{"compound": "Ni2In-type rubidium sulfide", "method": "r2SCAN+SOC", "spin-splitting energy ΔE (VB) [meV]": 0.00, "valence-band linear Rashba/Dresselhaus spin-splitting coefficient [eV Å]": 0.00, "spin splitting ΔCB [meV]": 0.00, "linear spin-splitting coefficient of the conduction band [eV Å]": 0.00}
{"compound": "MnCa2Br6", "space_group": "C2/m, #12", "method": "r2SCAN+U+rVV10", "hull distance [meV per atom]": 13, "volumetric mass density [g/cm^3]": 3.72}
{"compound": "Sn2GaInBa3", "space_group": "Imm2, #44", "method": "r2SCAN", "single-crystal elastic constant C11 [GPa]": 72.9, "single-crystal elastic constant C12 [GPa]": 15.7, "single-crystal elastic constant C13 [GPa]": 17.9, "single-crystal elastic constant C22 [GPa]": 56.0, "single-crystal elastic constant C23 [GPa]": 18.0, "single-crystal elastic constant C33 [GPa]": 62.3}
{"compound": "LaRuZn2", "space_group": "P21/m", "method": "r2SCAN", "distance between the nearest lanthanum and ruthenium atoms [angstrom]": 2.63, "nearest-neighbour spacing d(Zn–Zn) [angstrom]": 2.63}
{"compound": "Hf2Zr3In3", "space_group": "Immm", "method": "r2SCAN", "resistivity–mean free path product along the worst axis [×10⁻¹⁶ Ω m²]": 26.3}
{"compound": "CdP2", "space_group": "Pna21", "method": "r2SCAN", "effective mass of electrons along the crystallographic c axis [m_0]": 0.49, "effective electron mass in the b direction [m_0]": 0.63, "a-axis electron effective mass [m_0]": 1.0}
{"compound": "Cu4MgNd", "space_group": "F-43m, #216", "method": "r2SCAN", "ħω_p (intraband, unscreened) [eV]": 4.39, "lowest plasmon energy ħω_pl [eV]": 12.47, "plasmonic quality factor −ε1/ε2 at 633 nm": 0.57, "total solar absorptance of an opaque surface [%]": 36, "T_lum (film thickness 10 nm) [%]": 29, "mean interband ε″ (800–2500 nm)": 49}
{"compound": "SnRb2As2", "space_group": "Ibam, #72", "method": "r2SCAN+rVV10", "calculated VBM–CBM gap [eV]": 1.21}
{"compound": "KBaBP2O8", "space_group": "Cc", "method": "r2SCAN", "hull distance [meV per atom]": 0.0, "cohesion energy [eV atom⁻¹]": 5.71, "volumetric mass density [g/cm^3]": 3.35, "experiment": "KBaBP2O8 (I-42d): density = 3.378 g/cm³ (single crystal, 298 K, X-ray density, single-crystal X-ray diffraction)"}
{"compound": "Pt7MgSb2P2", "space_group": "I4/mmm, #139", "method": "r2SCAN", "single-crystal elastic constant C11 [GPa]": 225, "single-crystal elastic constant C12 [GPa]": 140, "single-crystal elastic constant C13 [GPa]": 101, "single-crystal elastic constant C33 [GPa]": 262, "single-crystal elastic constant C44 [GPa]": 41.3, "single-crystal elastic constant C66 [GPa]": 106}
{"compound": "Pa3NaCs4Se8", "space_group": "R-3m, #166", "method": "r2SCAN+rVV10", "electron eff. mass (ab plane) [m_0]": 1.1, "effective mass of electrons along the crystallographic c axis [m_0]": 0.95}
{"compound": "InBa2Ge", "space_group": "Amm2, #38", "method": "r2SCAN", "mean atomic volume [Å³/atom]": 37.3}